Calculated properties

trigonal Al2InSb3 (P3m1) by LDA → calculated energy band gap 0.51 eV
rhombohedral GaCuC2O6 (R-3) by MACE-MPA-0 (machine-learned potential) → lowest q = 0 optical phonon frequency ν_opt (minus sign if imaginary) 84.89 cm^-1